Computed values

At the PBE level, cubic V3Si shows a near-Fermi-level density of states (DOS, window half-width ≈ 0.2 eV) of 1.519 states/eV per atom.
According to r2SCAN+rVV10, Co2LaB2 in I4/mmm, No. 139 has a near-Fermi-level density of states (DOS, window half-width ≈ 0.2 eV) of 0.399 states/eV per atom, a ħω_p (directional average) of 3.939 eV, an ωp (basal plane) of 3.611 eV, an ωp ∥ c of 4.524 eV, a directionally averaged resistivity–mean free path product of 14.27 10⁻¹⁶ Ω m² and a basal-plane resistivity scaling figure of merit (ρ0λ) of 16.60 10⁻¹⁶ Ω m².